DFT results

| crystal | case | method | remark | initial-state As 3d binding energy shift due to the defect, for a single atom 0.0 Å from the defect centre [eV] | initial-state As 3d binding energy shift due to the defect, for a single atom 2.5 Å from the defect centre [eV] | initial-state Ga 2p binding energy shift due to the defect, for a single atom 2.5 Å from the defect centre [eV] | initial-state Ga 2p binding energy shift due to the defect, for a single atom 2.6 Å from the defect centre [eV] | initial-state Al 2p binding energy shift due to the defect, for a single atom 2.8 Å from the defect centre [eV] | initial-state O 1s binding energy shift due to the defect, for a single atom 3.1 Å from the defect centre [eV] |
|---|---|---|---|---|---|---|---|---|---|
| Al2O3 on As-terminated GaAs(001) | As dangling bond (backed by two Ga and one As) (charge -1; 0.7 Å into the GaAs from the interface; nearest its centre are As at 0.0 Å, As at 2.5 Å and Ga at 2.5 Å) in a stack | PBEsol on HSE06 geometries | atoms' shifts narrowly missed their lab check; one small model of the interface | -0.69 | -0.36 | -0.29 | -0.28 | -0.25 | -0.63 |